DFT results

1. Ni₃Cu₃Al₂ in No. 25: PET-OMat-S (machine-learned potential) Hill-averaged shear modulus GH 57.72 GPa, Hill Young's modulus EH 154.5 GPa, Hill-averaged Poisson ratio 0.338, speed of sound (longitudinal, polycrystalline) 5.645 km s⁻¹, transverse sound velocity vt of the polycrystalline aggregate 2.791 km s⁻¹, Debye temperature from elastic wave velocities 409.9 K
2. tungsten diselenide in No. 160, at the lattice parameters of WS₂: rev-vdW-DF2 Hill-averaged shear modulus GH 71.41 GPa, Hill Young's modulus EH 177.8 GPa, C11 287.1 GPa, C12 67.59 GPa, C13 58.21 GPa; vs experiment: WSe2 (P63/mmc): Young's modulus = 258.6 GPa (monolayer)
3. MnFe₂Pt₂Pd₇ in No. 25: PET-OMat-S (machine-learned potential) Hill-averaged shear modulus GH 65.55 GPa, Hill Young's modulus EH 172.6 GPa, Hill-averaged Poisson ratio 0.316, speed of sound (longitudinal, polycrystalline) 4.483 km s⁻¹, transverse sound velocity vt of the polycrystalline aggregate 2.324 km s⁻¹, Debye temperature from elastic wave velocities 315.1 K
4. ThPtSn in F-43m: PET-OMat-S (machine-learned potential) Hill-averaged shear modulus GH 42.37 GPa, Hill Young's modulus EH 112.7 GPa, C11 185.2 GPa, C12 73.32 GPa, C44 35.13 GPa, Hill-averaged Poisson ratio 0.330
5. ordered CuInSe₁.₅S₀.₅ in No. 5: SevenNet-l3i5+D3(BJ) (machine-learned potential) Hill-averaged shear modulus GH 17.68 GPa, Hill Young's modulus EH 48.61 GPa, Hill-averaged Poisson ratio 0.375, speed of sound (longitudinal, polycrystalline) 3.994 km s⁻¹, transverse sound velocity vt of the polycrystalline aggregate 1.788 km s⁻¹, Debye temperature from elastic wave velocities 209.7 K
6. lithium gallium telluride in No. 160: GGA-PBE (remark: doubtful) Hill-averaged shear modulus GH 8.48 GPa, Hill Young's modulus EH 22.81 GPa, C11 42.45 GPa, C12 28.37 GPa, C13 12.31 GPa, C33 34.57 GPa
7. Na2TaNbO6 in Fm-3m: GGA-PBEsol Hill-averaged shear modulus GH 112.0 GPa, Hill Young's modulus EH 283.2 GPa, C11 453.6 GPa, C12 74.23 GPa, C44 77.52 GPa
8. Nb3WMo3 in R3m: PET-OMAD-S (machine-learned potential) Hill-averaged shear modulus GH 32.57 GPa, Hill Young's modulus EH 92.86 GPa, C11 292.9 GPa, C12 158.4 GPa, C13 152.0 GPa, C33 364.5 GPa
9. Ti₄CN₃ in No. 221, under an applied pressure of 7.5 GPa: PET-MAD-S 1.6 (machine-learned potential) Hill-averaged shear modulus GH 175.0 GPa, Hill Young's modulus EH 432.4 GPa, C11 610.7 GPa, C12 102.5 GPa, C44 135.9 GPa, Hill-averaged Poisson ratio 0.235
10. wurtzite indium phosphide in No. 186: PET-OMAD-S (machine-learned potential) Hill-averaged shear modulus GH 29.91 GPa, Hill Young's modulus EH 77.56 GPa, C11 106.1 GPa, C12 48.19 GPa, C13 36.11 GPa, C33 119.3 GPa; vs experiment: InP (F-43m): shear modulus = 33 GPa, Young's modulus = 89 GPa
11. ordered Cd₀.₅Hg₀.₅S₀.₅Te₀.₅ in No. 160: MACE-MPA-0 (machine-learned potential) Hill-averaged shear modulus GH 13.13 GPa, Hill Young's modulus EH 35.28 GPa, C11 61.09 GPa, C12 29.25 GPa, C13 24.20 GPa, C33 60.66 GPa
12. CoAgCu₂ in No. 12: EAM (force field) Hill-averaged shear modulus GH 29.60 GPa, Hill Young's modulus EH 82.31 GPa, Hill-averaged Poisson ratio 0.391, speed of sound (longitudinal, polycrystalline) 4.243 km s⁻¹, transverse sound velocity vt of the polycrystalline aggregate 1.798 km s⁻¹, Debye temperature from elastic wave velocities 255.3 K
13. CuCd2ZnO4 in P3m1: MACE-MPA-0 (machine-learned potential) Hill-averaged shear modulus GH 20.17 GPa, Hill Young's modulus EH 56.87 GPa, C11 130.2 GPa, C12 87.57 GPa, C13 87.95 GPa, C33 162.7 GPa
14. Sn₃SSeTe in No. 156: GGA-PBEsol Hill-averaged shear modulus GH 31.59 GPa, Hill Young's modulus EH 79.35 GPa, C11 95.67 GPa, C12 28.18 GPa, C13 41.44 GPa, C33 74.88 GPa
15. rock-salt lead telluride: DFT-LDA Hill-averaged shear modulus GH 30.35 GPa, Hill Young's modulus EH 76.17 GPa, C11 144.6 GPa, C12 5.43 GPa, C44 16.08 GPa; vs experiment: shear modulus = 21.1 GPa (rock salt, ultrasonic sound velocity), Young's modulus = 54.1 GPa (rock salt, ultrasonic sound velocity), C11 = 107.95 GPa (altaite, 298 K), C12 = 7.7 GPa (altaite, 298 K), C44 = 13.43 GPa (rock salt, 300 K)
16. NbSiC2 in P63mc: PET-OMAD-S (machine-learned potential) Hill-averaged shear modulus GH 77.12 GPa, Hill Young's modulus EH 204.4 GPa, C11 324.2 GPa, C12 107.6 GPa, C13 136.8 GPa, C33 350.5 GPa
17. ZrGeSi₄N₈ in No. 82: GFN1-xTB (tight binding) Hill-averaged shear modulus GH 51.56 GPa, Hill Young's modulus EH 141.1 GPa, C11 231.4 GPa, C12 174.2 GPa, C13 151.8 GPa
18. ZrMo3N4 in P-3m1: SevenNet-0 (machine-learned potential) Hill-averaged shear modulus GH 115.1 GPa, Hill Young's modulus EH 309.9 GPa, C11 430.1 GPa, C12 234.9 GPa, C13 261.3 GPa, C33 775.1 GPa
19. KMgSb in No. 129: GGA-PBEsol Hill-averaged shear modulus GH 15.48 GPa, Hill Young's modulus EH 38.47 GPa, C11 57.26 GPa, C12 7.58 GPa, C13 14.52 GPa
20. wurtzite gallium arsenide: RPBE Hill-averaged shear modulus GH 38.69 GPa, Hill Young's modulus EH 94.45 GPa, energy difference ΔE with respect to the zincblende phase 14.75 meV per atom, transverse sound velocity vt of the polycrystalline aggregate 2.840 km s⁻¹, Debye temperature from elastic wave velocities 319.8 K; vs experiment: GaAs (F-43m): Young's modulus = 119 GPa (single crystal), transverse speed of sound = 3.35 km/s (single crystal, 300 K, piezoelectrically active shear mode); GaAs (cubic, F-43m): Debye temperature = 345 K (300 K); GaAs (zincblende, F-43m): shear modulus = 48.8 GPa (isotropic polycrystal average)
21. Ba₄Y₂ScGaSe₁₀ in No. 8: PET-OMat-S (machine-learned potential) Hill-averaged shear modulus GH 16.42 GPa, Hill Young's modulus EH 41.74 GPa, Hill-averaged Poisson ratio 0.271, speed of sound (longitudinal, polycrystalline) 3.258 km s⁻¹, transverse sound velocity vt of the polycrystalline aggregate 1.826 km s⁻¹, Debye temperature from elastic wave velocities 193.5 K
22. MgSiP₂O₈ in No. 38: MACE-MPA-0+D3(BJ) (machine-learned potential) Hill-averaged shear modulus GH 72.73 GPa, Hill Young's modulus EH 171.5 GPa, Hill-averaged Poisson ratio 0.179, speed of sound (longitudinal, polycrystalline) 7.532 km s⁻¹, transverse sound velocity vt of the polycrystalline aggregate 4.709 km s⁻¹, Debye temperature from elastic wave velocities 711.5 K
23. Ru2Co3Ni3 in P4mm: SevenNet-0 (machine-learned potential) Hill-averaged shear modulus GH 61.99 GPa, Hill Young's modulus EH 170.5 GPa, C11 273.7 GPa, C12 203.6 GPa, C13 201.1 GPa, C33 288.9 GPa
24. Na2PtH6 in Fm-3m: vdW-DF Hill-averaged shear modulus GH 16.58 GPa, Hill Young's modulus EH 40.51 GPa, C11 44.02 GPa, C12 14.41 GPa, C44 17.87 GPa